Calculated properties

Cd4OS3 (Pmn21), +1.5% uniaxial strain along [100] by LC-ωPBE -> calculated band gap 6.75 eV
TaAuH6 (R-3m) by HSE06 -> calculated band gap 0.00 eV
ordered MoReS3.5Se0.5 (P3m1), P = 1 GPa by LDA -> calculated band gap 0.00 eV
Au2GeSe3 (Cmc2_1) by HSE06 -> calculated band gap 1.37 eV
SnTi3 (Pm-3m), (001) in-plane biaxial strain of -0.8% by HSE06 -> calculated band gap 0.00 eV
LaAsS4 (I4_1/a) by PBEsol0 -> calculated band gap 1.95 eV
AlIn2N2P (P3m1) by M06-SX -> calculated band gap 0.00 eV
Rh3Mn2In (P4/mmm) by EV93 -> calculated band gap 0.00 eV